| Compound | Case | Theory | Remark | ¹⁷O isotropic hyperfine coupling constant [MHz] | Smallest-magnitude principal component of the oxygen-17 hyperfine interaction [MHz] | Intermediate-magnitude ¹⁷O A-tensor principal component [MHz] | ¹⁷O hyperfine principal value (largest in magnitude) [MHz] |
|---|---|---|---|---|---|---|---|
| In-Ga-O in the amorphous phase (In:Ga at. ratio 1:5) | O atom (neighbours Ga at 1.85 Å (which has 4 O), Ga at 1.89 Å (4 O), Ga at 1.94 Å (3 O); 3.32 Å from the defect) at an O vacancy with one H 2.1 Å away (charge 0; as H on metal; the missing O was bonded to 3 Ga; the metals nearest to the vacant site are Ga at 1.7 Å, Ga at 2.2 Å, Ga at 2.4 Å, Ga at 3.2 Å and Ga at 3.4 Å) | r2SCAN | not checked against measurements; a learned potential made the glass; this form is never the stable one in HSE06 | -89.0 | -78.0 | -79.0 | -110 |
| amorphous InGaZnO4 of low density (4.75 g/cm³) | O atom (neighbours Ga at 1.85 Å (which has 4 O), In at 2.20 Å (4 O), In at 2.22 Å (5 O), In at 2.32 Å (4 O); 2.76 Å from the defect) at an O vacancy with one H 3.1 Å away (charge 0; as H on metal; the missing O was bonded to 1 In, 1 Ga and 1 Zn; the metals nearest to the vacant site are In at 1.7 Å, Zn at 2.2 Å, Zn at 3.2 Å, In at 3.4 Å and Ga at 3.4 Å) | LAK on r2SCAN geometries | not checked against measurements; a learned potential made the glass; this form is never the stable one in HSE06 | -54.7 | -46.2 | -46.7 | -71.4 |